Computed values

Formula	Space group	System	measured	Functional	Remark	Result
Pd2CuSn	No. 123	-	-	PBEsol	-	volume 15.1 Å3/atom
MnP-type NiGe	-	-	-	TPSS	-	electronic density of states near the Fermi level (within about 0.2 eV) 0.286 states/eV per atom
GeAs2Te4	No. 166	R-3m ordered phase, 40% dissimilar pairs	-	HSE06	-	calculated band gap 0.43 eV
beta-PbO2	P42/mnm	+2% biaxial strain in the (001) plane	unstrained PbO2 (β, P42/mnm): optical gap = 1.7 eV	HSE06	-	calculated band gap 0.30 eV
Cu6CoNi	No. 187	-	-	rev-vdW-DF2	-	net magnetization 0.20 μB/atom
In6GaSb7	R3	-	-	SevenNet-l3i5+D3(BJ) (machine-learned potential)	-	volume 34.1 Å3/atom
CN2OS2	P212121	-	-	r2SCAN+D3(BJ)	-	median energy of optical excitations 6.383 eV
La3Y2ScO9	No. 156	-	-	MACE-MPA-0+D3(BJ) (machine-learned potential)	without LO-TO splitting	maximum zone-center phonon frequency (no LO-TO splitting) 584 cm⁻¹